Within r2SCAN+rVV10, RbKNaBP₂ (C2/m) is found to have an electric field gradient (EFG) Vzz at rubidium nuclei of 5.55 ×10²¹ V/m², a rubidium electric field gradient (EFG) asymmetry parameter of 0.28, a magnitude of the Rb quadrupole coupling constant of 17.9 MHz, a highest ν_NQR(Rb) of 9.08 MHz, an electric field gradient (EFG) Vzz at potassium nuclei of -0.64 ×10²¹ V/m² and a potassium electric field gradient (EFG) asymmetry parameter of 0.68.